* HfO2(-111) (monoclinic, fluorinated, F coverage 18.3 nm⁻²), surface F atom (bonded to Hf; 0.5 Å below the adsorbate-free surface's top heavy atom) beside intact adsorbed RuO4, θ = 0.76 nm⁻²: HSE06 ΔSCF on r²SCAN+rVV10 geometries (remark: its lab check passed, but had no case like this; the surface is metastable, as it has a lower form; a bond of the surface opens) F 1s core ionization energy (relative to the vacuum level of the surface with no adsorbate, calibrated using one experimental peak) 691.16 eV
* aluminum nitride, mercury-on-aluminum substitution, ground-state configuration in each charge state: DFT (r2SCAN) (remark: not checked against measurements) relaxation volume of the defect with charge 0 11.1 Å3, dE_f/dε for biaxial strain in the (001) plane, tension positive, q = 0 -258 meV/%, formation energy change per unit tensile strain under [100] uniaxial stress, defect charge 0 -92 meV/%
* gas-phase dissociation AlMeCl2⁻ → AlCl2 + CH3⁻: ωB97M-V//ωB97X-D3(BJ) (remark: not checked against measurements) 0 K dissociation energy 4.30 eV
* monoclinic IGZO in P2/m, vanadium-on-gallium substitution, Ga and Zn ordered in rows, charge +1, spin 1/2, about Cs symmetry, nucleus: V with 5 O at 1.71 to 2.12 Å, part of the defect and with the most spin: DD-PBE0 on HSE06 geometries spin-up minus spin-down electron count in the atom's Voronoi cell 0.968 electrons
* indium phosphide, boron-on-indium substitution, neutral point defects, number density 1·10²⁰ cm⁻³: PBEsol (partly with r²SCAN force constants) + T-matrix and Boltzmann transport (remark: the same calculation in r2SCAN missed its lab check) average rate of phonon scattering by defects at 0.5 THz 0.10 ns⁻¹, average rate of phonon scattering by defects at 1 THz 2.4 ns⁻¹, average rate of phonon scattering by defects at 1.5 THz 20 ns⁻¹, average rate of phonon scattering by defects at 2 THz 64 ns⁻¹, average rate of phonon scattering by defects at 3 THz 230 ns⁻¹
* hydrogenated amorphous silicon carbide (SiC:H) with 42% H (modelled as Si40C44H60), reaction Si-CH3 + HF → Si-F + CH4 of one molecule with one Si-CH3 bond, at one 1.88 Å bond picked as typical, with the attacked Si bonded to 1 H and 3 C, and the leaving C to 3 H and 1 Si at angles of 109°, 111° and 115° to the bond: PBE0-D3(BJ) on r²SCAN+rVV10 geometries (remark: barely checked against measurements; the glass is a bond-switching model; probably about 0.2 eV too low, to judge by coupled cluster on molecules) E_TS (vs. free gas + empty glass) 1.66 eV, barrier to reaction from the molecule's energetically most favourable state beside the bond 1.43 eV
* cyclo[CH2CH2CH2CH2CH2CH2]* ⟶ cyclo[CH2CH2CH2CH2CH2CH]* + H* on Mo5Si3(110) with Si termination: harmonic transition-state theory on rev-vdW-DF2 (remark: this method missed its lab check on barriers; no saddle was found on the path) log10 of the forward rate coefficient in s⁻¹ at 200 °C 2.6, log10 of the forward rate coefficient in s⁻¹ at 300 °C 4.3, log10 of the forward rate coefficient in s⁻¹ at 400 °C 5.5, log10 of the reverse rate constant in s⁻¹ at 300 °C, per site at unit coverages 3.1, common logarithm of the reaction probability per molecule striking the surface from the gas at 300 °C -6.9
* gas-phase reaction Ir(EtCp)(CO)2 → Ir(EtCp)(CO) + CO: RPBE//PBE0-D3(BJ) (remark: not checked against measurements; a ground state's spin is unsure) enthalpy of reaction at 298 K 265.1 kJ/mol